Calculated properties

Compound, Symmetry, Case, Method, Electron affinity [eV]
InBP2, R3m, "(11-20) surface, 7.4 Å film", revPBE, 4.3